DFT results

Calculations on PbAl2SrO6 in R32 with SCAN (remark: doubtful: the gap is so narrow that the bands may be crossed or inverted) yield a calculated smallest valence-to-conduction band gap at the same k-point of 0.111 eV.